First-principles data

Q: What does r2SCAN give for the Sc-Os-Hg compound Sc$_4$OsHg$_3$ [P4/mmm, #123]?
A: The volume-normalised absorption cross-section of a small spherical particle in water over 400–700 nm is 15 μm²/μm³ and the volume-normalised absorption cross-section of a small spherical particle in water over 700–1350 nm is 7.7 μm²/μm³.

Q: What does r²SCAN+rVV10 give for 121Sb Mössbauer spectroscopy of CaKSbI$_6$ [P312, #149]?
A: The Sb isomer shift δ (vs. InSb) is -8.57 mm/s, the Mössbauer quadrupole coupling of antimony is 0.10 mm/s, the electric field gradient V$_{zz}$ at Sb is -0.23 ×10²¹ V/m² and the Sb-site field-gradient asymmetry parameter is 0.00.

Task: estimate the r²SCAN+rVV10 result for RbCuCdSe$_2$ (rubidium copper cadmium selenide) [Cmme, #67].
Answer: electric field gradient V$_{zz}$ at Rb 1.83 ×10²¹ V/m², Rb-site field-gradient asymmetry parameter 0.47, magnitude of the Rb quadrupole coupling constant 5.92 MHz, highest zero-field quadrupole resonance frequency of the Rb nuclei 3.07 MHz, electric field gradient V$_{zz}$ at Cu -9.79 ×10²¹ V/m² and Cu-site field-gradient asymmetry parameter 0.36

Task: estimate the r²SCAN shifted to the HSE06 gap result for RbCr$_3$S$_3$ (rubidium chromium sulfide) [P6$_3$/m, #176].
Answer: RI at 589 nm (polarization ⊥ c) 2.57 and index of refraction along c at a wavelength of 589 nm 4.47

Q: What does r2SCAN give for Li4Ga3Si3O12Br [P-43n]?
A: The electron DOS mass m$_{de}$ is 0.49 m₀, the effective DOS N$_c$ (T = 300 K) is 8.7e+18 per cm³, the ΔE to next CB is 1.65 eV, the valence-band hole effective mass is 36 m₀, the m$_h$* (DOS) is 35 m₀ and the effective DOS N$_v$ (T = 300 K) is 5.1e+21 per cm³.

Q: What does r2SCAN give for CeMgNi$_2$As$_2$ (cerium magnesium nickel arsenide) [P-3m1, #164]?
A: The Ce 5d PDOS at E$_F$ (states/eV/Ce atom) is 0.42, the Ce 4f PDOS at E$_F$ (states/eV/Ce atom) is 1.69, the Ni 3d PDOS at E$_F$ (states/eV/Ni atom) is 0.55, the As 4s PDOS at E$_F$ (states/eV/As atom) is 0.010 and the As 4p PDOS at E$_F$ (states/eV/As atom) is 0.27.

Q: What does r2SCAN give for 119Sn Mössbauer spectroscopy of La$_3$SnGe (lanthanum tin germanide) [Fmmm, #69]?
A: The isomer shift at Sn nuclei (CaSnO$_3$ or SnO$_2$ standard) is 1.85 mm/s, the Sn quadrupole splitting is -0.93 mm/s, the electric field gradient V$_{zz}$ at Sn is 10.6 ×10²¹ V/m² and the Sn-site field-gradient asymmetry parameter is 0.62.

Q: What does r2SCAN give for LaScCo$_4$B$_4$ (lanthanum scandium cobalt boride) [P4/mmm, #123]?
A: The elastic modulus c$_{11}$ is 332 GPa, the elastic modulus c$_{12}$ is 113 GPa, the elastic modulus c$_{13}$ is 106 GPa, the elastic modulus c$_{33}$ is 227 GPa, the elastic modulus c$_{44}$ is 86.4 GPa and the elastic modulus c$_{66}$ is 159 GPa.

Task: estimate the r2SCAN result for the Ti-Pd-Ag compound TiPdAg [I4mm, #107].
Answer: interband ε$_2$ at 0.5 eV 9.8, interband ε$_2$ at 0.75 eV 22, interband ε$_2$ at 1 eV 29, interband ε$_2$ at 1.25 eV 30, interband ε$_2$ at 1.5 eV 25 and interband ε$_2$ at 2 eV 17

Q: What does r2SCAN give for InHg$_2$Au$_2$PdLa$_3$ [Amm2, #38]?
A: The lightness (L*) is 79, the a* is 2, the b* coordinate in CIELAB colour space is 8 and the CIE 1976 a,b chroma is 9.

Task: estimate the r2SCAN result for PtAgCl$_2$F$_4$ [C2/m, #12].
Answer: formation enthalpy -1.16 eV per atom

Q: What does HSE06 give for CdCu$_2$Te$_3$O$_8$Cl$_2$ [P2/c, #13]?
A: The computed band gap is 3.89 eV.

Task: estimate the r2SCAN result for the Nb-Ir-Pt compound Nb$_3$Ir$_2$Pt [P4/mmm, #123].
Answer: Nb 4d PDOS at E$_F$ (states/eV/Nb atom) 1.01, Ir 5d PDOS at E$_F$ (states/eV/Ir atom) 0.44 and Pt 5d PDOS at E$_F$ (states/eV/Pt atom) 0.26

Q: What does r2SCAN give for PaS$_2$O$_8$F [P-3m1, #164]?
A: The O 2p orbital occupancy per atom is 4.7, the DOS-weighted average of E − E$_{VBM}$ over occupied O 2p states is -2.91 eV, the F 2p orbital occupancy per atom is 5.4 and the DOS-weighted average of E − E$_{VBM}$ over occupied F 2p states is -3.27 eV.

Task: estimate the r2SCAN result for CaPt2Al [P63/mmc].
Answer: interband ε$_2$ at 0.5 eV 77, interband ε$_2$ at 0.75 eV 51, interband ε$_2$ at 1 eV 29, interband ε$_2$ at 1.25 eV 17, interband ε$_2$ at 1.5 eV 9.6 and interband ε$_2$ at 2 eV 7.6

Q: What does r²SCAN+rVV10 give for MnBa$_2$Te$_2$F$_2$ [P-4m2, #115]?
A: The electron DOS mass m$_{de}$ is 1.0 m₀, the effective DOS N$_c$ (T = 300 K) is 2.7e+19 per cm³, the gap to the next-higher conduction band in the same spin channel is 0.14 eV, the valence-band hole effective mass is 1.7 m₀, the m$_h$* (DOS) is 2.9 m₀ and the effective DOS N$_v$ (T = 300 K) is 1.3e+20 per cm³.

Task: estimate the r2SCAN result for Sc$_2$IrO$_6$ (scandium iridium oxide) [P4$_2$/mnm, #136].
Answer: average on-site plus induced spin moment μ$_s$ per Ir 2.74 μB

Q: What does r²SCAN+U shifted to the HSE06 gap give for Cs$_3$VF$_6$ (cesium vanadium fluoride) [P2$_1$/c, #14]?
A: The E$_{onset}$ (direct absorption, α = 1/μm) is 7.04 eV, the computed onset energy in excess of the band gap E$_g$ is 3.31 eV, the E$_{onset}$ (direct absorption, α = 10/μm) is 7.62 eV, the direct contribution to the absorption coefficient at 589 nm is 0.00 per μm and the ideal solar cell efficiency for a 0.5 μm thick absorber with direct absorption only is 0.1 %.

Task: estimate the r2SCAN result for the Ti-Rh-Zn compound TiRh$_3$Zn$_2$ [Cmmm, #65].
Answer: Ti 3d orbital occupancy per atom 2.7, centre of gravity of the occupied Ti 3d states with respect to the Fermi energy -2.70 eV, Rh 4d orbital occupancy per atom 8.5, centre of gravity of the occupied Rh 4d states with respect to the Fermi energy -2.57 eV, Zn 3d orbital occupancy per atom 10 and centre of gravity of the occupied Zn 3d states with respect to the Fermi energy -6.96 eV

Task: estimate the r2SCAN result for the Ba-Zn-Ga compound Ba$_3$Zn$_2$Ga$_4$ [P-6m2, #187].
Answer: Ba 5p orbital occupancy per atom 6.0, centre of gravity of the occupied Ba 5p states with respect to the Fermi energy -13.80 eV, Zn 3d orbital occupancy per atom 10, centre of gravity of the occupied Zn 3d states with respect to the Fermi energy -7.22 eV, Ga 4s orbital occupancy per atom 1.3 and centre of gravity of the occupied Ga 4s states with respect to the Fermi energy -6.13 eV

Task: estimate the HSE06 result for the Tb-Au-Sn compound TbAuSn [P6$_3$mc, #186] (remark: 4f levels left out).
Answer: computed band gap 0.00 eV

Q: What does r2SCAN give for K4TeO5 [I4]?
A: The electric field gradient V$_{zz}$ at K is -3.43 ×10²¹ V/m², the K-site field-gradient asymmetry parameter is 0.68, the magnitude of the K quadrupole coupling constant is 5.00 MHz, the highest zero-field quadrupole resonance frequency of the K nuclei is 2.69 MHz, the electric field gradient V$_{zz}$ at Te is 5.16 ×10²¹ V/m² and the Te-site field-gradient asymmetry parameter is 0.00.

Q: What does r²SCAN+rVV10 give for chromium selenide bromide (CrSeBr) [Pmmn, #59]?
A: The in-plane hole effective mass is 0.15 m₀, the m$_h$* (DOS) is 0.73 m₀, the effective DOS N$_v$ (T = 300 K) is 1.6e+19 per cm³, the E(VB) − E(VB−1) in the spin channel of the valence-band maximum is 0.14 eV and the energy spacing ΔE between the α- and β-spin valence-band tops is 0.09 eV.

Task: estimate the r2SCAN result for ScZr$_4$N$_4$ (scandium zirconium nitride) [I4/m, #87].
Answer: hyperbolic window width 0.00 eV and ⟨ε$_2$^inter⟩ (800–2500 nm) 37